Calculated properties

According to r²SCAN+rVV10, CoCp2 adsorbed on Ru(0001), with a quarter layer of O in hcp hollows (2×2) (coverage 0.99 × 10¹⁴ cm⁻², molecular state) has an E_def,surf of 0.10 eV, an adsorbate deformation energy of 0.65 eV, an adsorbate-slab interaction energy, excluding deformation energies of -2.39 eV and a change in nonlocal dispersion energy on adsorption of -0.75 eV.